Within PBEsol ΔSCF on r²SCAN+rVV10 geometries, a surface Hf atom (bonded to 7 O, and to O of the adsorbate; 1.8 Å below the adsorbate-free surface's top heavy atom) beside adsorbed atomic O on (-111)-oriented monoclinic HfO2 after surface hydroxylation (2.3 × 10¹⁴ terminal and 2.3 × 10¹⁴ bridging OH groups/cm²) (coverage 0.76 per nm²) (remark: its lab check passed, but had no case like this; less sure for a transition metal in a compound) is found to have a ΔBE(Hf 4f7/2) vs. the substrate peak of 0.12 eV.